Computed values

Calculations on HCOOH* dissociation to HCOO* + H* at the (111) surface of nickel with RPBE//rev-vdW-DF2 (remark: not checked against measurements) yield a surface reaction energy ΔE, each adsorbate in its own cell of -0.52 eV.

Calculations on the gas-phase reaction Ti(OMe)4(NH2Me) → Ti(OMe)4 + MeNH2 with a collision-limit estimate on CCSD(T)//PBE0-D3(BJ) (remark: not checked against measurements) yield a log₁₀ of the upper-bound high-pressure-limit rate coefficient in s⁻¹ at 200 °C of 11.6 and a log₁₀ of the upper-bound high-pressure-limit rate coefficient in s⁻¹ at 300 °C of 12.8.

With HSE06 on r2SCAN+rVV10 geometries, we obtain for planar-constrained hexagonal h-Al₀.₇₅Sc₀.₂₅N with 8.33% of the cations replaced by B (epitaxially strained to the (0001) plane of the wurtzite phase at +2% biaxial strain, single Al₃₂Sc₁₂B₄N₄₈ SQS) (remark: not checked against measurements) a relative energy (wurtzite film = 0) of 145.1 meV per formula unit.

As measured, TiN (Fm-3m) has a work function of 3.74 eV (approximate value). With LDA on rescaled PBEsol geometries, we obtain for a (553) slab of TiN (Fm-3m) (unreconstructed vicinal with (111) terraces ending in N, next-to-lowest-energy edge termination in PBEsol with chemical potentials halfway between their limits, least coordinated site 2-coordinate N, 0.33 extra N per repeat compared with bulk and terraces) (remark: not checked against measurements) a work function φ of 7.5 eV.